Calculated properties

Q: What does r2SCAN give for hexagonal lanthanum nickel boride La3Ni13B2(0001) surface (P6/mmm) (top layer 2 Ni, then La)?
A: The work function is 3.40 eV.